Simulation summary

Q: What does DFT (r2SCAN) give for ordered K0.5Rb2.5CuBr2 (space group C2/m, no. 12) (constrained to the KRb5Au2Br4 lattice)?
A: The G_VRH is 6.30 GPa, the Young's modulus (Voigt–Reuss–Hill average) is 16.15 GPa, the isotropic Poisson ratio (VRH) is 0.283, the aggregate compressional wave velocity VP is 2.594 km/s and the isotropic aggregate VS is 1.427 km/s.